We ran r2SCAN+rVV10 on NiAs-type MgTe (101̄2) (P6₃/mmc, #194) and found that its surface energy is 0.55 J/m².
When the (010) surface of CsVN₂ (cesium vanadium nitride) (C2/c, #15) is calculated with r2SCAN, the surface energy is 0.18 J/m².
When the (111) surface of LaIrO₃ (lanthanum iridium oxide) (Pnma, #62) is calculated with r2SCAN (remark: may be polar), the surface energy is 1.58 J/m².
When the (201) surface of Li₆Cd₅SnSb₄ (lithium cadmium tin antimonide) (P1, #1) is calculated with r2SCAN+rVV10, the surface energy is 0.53 J/m².
When Ta₂W₃Ge₂Si₈ (107) (I4/mmm, #139) is calculated with r2SCAN+rVV10, the surface energy is 2.42 J/m².
We ran r2SCAN+U on the (100) surface of NiTi₂O₅ (nickel titanium oxide) (Cmcm, #63) and found that its surface energy is 0.91 J/m².
When Tl₂ZnSiTe₄ (110) (I4̄2m, #121) is calculated with r2SCAN+rVV10, the surface energy is 0.30 J/m².
We ran r2SCAN+rVV10 on the (102) surface of MgAl₂Te₄ (magnesium aluminum telluride) (I4̄2m, #121) and found that its surface energy is 0.53 J/m².
When the (10-18) surface of Mg2HfZr3N6 (P63/mmc) is calculated with r2SCAN, the surface energy is 2.10 J/m².
When Hf₆CN₅ (101̄) (C2/m, #12) is calculated with r2SCAN, the surface energy is 1.74 J/m².
When the (10-14) surface of LiNbO3-type FeInO3 (R3c) is calculated with r2SCAN+U, the surface energy is 1.46 J/m².
When the (0001) surface of Pd2Be (R-3m) is calculated with r2SCAN, the surface energy is 0.97 J/m².